crystal	system	method	remark	electronic reaction energy [eV]	reaction free energy with each gas at 1 bar (200 °C) [eV]	reaction free energy with each gas at 1 bar (300 °C) [eV]	reaction free energy with each gas at 1 bar (400 °C) [eV]
reaction Ru(CH2CHCHCH2)(PhEt)(g) + 16 CH3CH2OH(g) → Ru(s) + 16 CH3CHO(g) + 12 CH4(g)	PhEt: ethylbenzene	optB88-vdW//rev-vdW-DF2	this method missed its lab check, putting depositions too far uphill	0.41	-9.66	-11.35	-13.04
reaction MoOCl4(g) + 3 CH3OH(g) → Mo(s) + 3 HCHO(g) + 4 HCl(g) + H2O(g)	-	RPBE//rev-vdW-DF2	this method missed its lab check, putting depositions too far uphill	3.92	0.71	0.17	-0.37
reaction Mo(N(CH3)2)4(g) + 2/3 Si3H8(g) → MoSi2(s) + 4 HN(CH3)2(g) + 2/3 H2(g)	-	rev-vdW-DF2	this method missed its lab check, putting depositions too far uphill	-3.55	-5.09	-5.46	-5.82
the reaction Ni(tmeda)Cl2(g) + 8 SiH2Cl2(g) → NiSi2(s) + tmeda(g) + 6 SiHCl3(g) + 5 H2(g)	tmeda: tetramethylethylenediamine	optB88-vdW//rev-vdW-DF2	this method missed its lab check, putting depositions too far uphill	-2.10	-3.75	-4.03	-4.32